{"formula": "AgAlS2", "sg": "P3m1, trigonal", "case": "+0.75% biaxial strain in the (11-20) plane", "xc": "HLE16", "mean high-frequency relative permittivity": 5.593, "long-wavelength index of refraction (isotropic average)": 2.365, "experimental value": "unstrained AgAlS2 (chalcopyrite, I-42d): refractive index 2.3"}
{"formula": "AsFTe", "sg": "P63mc, hexagonal", "xc": "PBEsol", "mean high-frequency relative permittivity": 10.89, "long-wavelength index of refraction (isotropic average)": 3.300}
{"formula": "BeSiN2", "sg": "I-42d", "xc": "r2SCAN", "mean high-frequency relative permittivity": 4.138, "long-wavelength index of refraction (isotropic average)": 2.034, "birefringence Δn (ne − no)": -0.038}
{"formula": "Cs2AuAs", "sg": "Cmcm", "case": "-1.5% biaxial strain in the (001) plane", "xc": "r2SCAN", "remark": "doubtful", "mean high-frequency relative permittivity": 6.379, "long-wavelength index of refraction (isotropic average)": 2.526}
{"formula": "LuZnPO", "sg": "R-3m", "xc": "PBEsol", "remark": "doubtful", "mean high-frequency relative permittivity": 8.849, "long-wavelength index of refraction (isotropic average)": 2.975}
{"formula": "Br2ClI3Rb2Zr", "sg": "Cm, monoclinic", "case": "+1% uniaxial strain along [001]", "xc": "r²SCAN+D3(BJ)", "mean high-frequency relative permittivity": 3.438, "long-wavelength index of refraction (isotropic average)": 1.854}
{"formula": "ordered Si0.5Ge0.5", "sg": "P21, monoclinic", "case": "-3% uniaxial strain along [100]", "xc": "AM05", "remark": "doubtful", "mean high-frequency relative permittivity": 26.96, "long-wavelength index of refraction (isotropic average)": 5.192}
{"formula": "ZnSiN2", "sg": "I-42d", "case": "+2% biaxial strain in the (110) plane, other dimensions held", "xc": "GAM", "mean high-frequency relative permittivity": 4.941, "long-wavelength index of refraction (isotropic average)": 2.223, "experimental value": "ZnSiN2 (Pna21): refractive index 2.18 (film, at 676.4 nm, in the basal plane, TM guided mode, assumed to be n_y)"}
{"formula": "AlAs6Ga4Y", "sg": "P3m1, trigonal", "xc": "r2SCAN", "remark": "doubtful", "mean high-frequency relative permittivity": 10.46, "long-wavelength index of refraction (isotropic average)": 3.234}
{"formula": "SrInS2Cl", "sg": "C2/m", "xc": "PBEsol", "mean high-frequency relative permittivity": 4.789, "long-wavelength index of refraction (isotropic average)": 2.188}
{"formula": "Br6CuHfLi", "sg": "R3, rhombohedral", "xc": "r2SCAN", "mean high-frequency relative permittivity": 3.832, "long-wavelength index of refraction (isotropic average)": 1.958, "birefringence Δn (ne − no)": -0.221}
{"formula": "Zn2GeSiSbP3", "sg": "P1", "xc": "PBEsol", "remark": "doubtful", "mean high-frequency relative permittivity": 13.81, "long-wavelength index of refraction (isotropic average)": 3.717}
{"formula": "GeHf3Mg2O10", "sg": "Cm, monoclinic", "xc": "PBEsol", "mean high-frequency relative permittivity": 3.880, "long-wavelength index of refraction (isotropic average)": 1.970}
{"formula": "AgAl3As2Te2", "sg": "P-4m2, tetragonal", "case": "+1.6% biaxial strain in the (100) plane", "xc": "r²SCAN+D3(BJ)", "remark": "doubtful", "mean high-frequency relative permittivity": 8.060, "long-wavelength index of refraction (isotropic average)": 2.839}
{"formula": "ZnSiPSb", "sg": "Cc", "case": "-0.75% biaxial strain in the (001) plane", "xc": "r²SCAN+D3(BJ)-ATM", "remark": "doubtful", "mean high-frequency relative permittivity": 12.23, "long-wavelength index of refraction (isotropic average)": 3.497}
{"formula": "BaZnO2", "sg": "Cmcm", "xc": "r2SCAN", "mean high-frequency relative permittivity": 4.126, "long-wavelength index of refraction (isotropic average)": 2.031}